Calculated properties

Within PBEsol+D3(BJ), N2IBrCl2 (P-1, triclinic) is found to have a mean electron mass of 1.50 m_e.